Simulation summary

DFT (r2SCAN) gives a vacancy of Si next to interstitial H in zinc-blende SiGe (F-43m) (an ordered alloy, charge -3, atom: Ge with 3 Si at 2.42 to 2.43 Å, 2.0 Å from the defect) (remark: leaves out electrons in basins with no nucleus) a Bader charge of Ge (ground state) of -0.10 e and a change in the Bader charge of Ge (from the perfect crystal) of 0.25 e.
DFT (r2SCAN) predicts that a pair made of a lattice vacancy and H in an interstitial position in diamond-cubic germanium (at the experimental lattice parameters, charge state -1) (remark: the ground state's spin is unsure) has a Bader charge of Ge (one atom 2.1 Å from the defect's centre) of 0.25 e, a Bader charge of Ge (one atom 2.2 Å from the defect's centre) of 0.04 e, a Bader charge of Ge (mean over 2 atoms 2.4 Å from the defect's centre) of 0.07 e, a Bader charge of Ge (mean over 2 atoms 3.6 Å from the defect's centre) of -0.01 e, a Bader charge of Ge (one atom 3.7 Å from the defect's centre) of -0.01 e and a Bader charge of Ge (mean over 2 atoms 3.8 Å from the defect's centre) of 0.01 e.
DFT (r2SCAN) predicts that a pair made of a substitutional N impurity at the O site and a missing O atom in tetragonal germania (net charge -1 e) has a Bader charge of Ge (one atom 1.5 Å from the defect's centre) of 2.38 e, a Bader charge of O (one atom 2.2 Å from the defect's centre) of -1.30 e, a Bader charge of Ge (one atom 2.2 Å from the defect's centre) of 2.01 e, a Bader charge of Ge (one atom 2.4 Å from the defect's centre) of 2.50 e, a Bader charge of O (one atom 2.4 Å from the defect's centre) of -1.30 e and a Bader charge of O (one atom 2.5 Å from the defect's centre) of -1.28 e.